Simulation summary

Mn$_{6}$N$_{2}$SnZn (P4/mmm), +3% axial strain along [100] at fixed cross-section
functional: DFT (PBEsol)
density of states within about 0.2 eV of the Fermi energy: 0.809 states/eV per atom
near-E$_{F}$ spin polarization: -25.08 %
largest on-site spin moment: 1.206 μ_B
E$_{strain}$: 12.84 meV per atom
σ$_{uniaxial}$ (tensile > 0): 11.85 GPa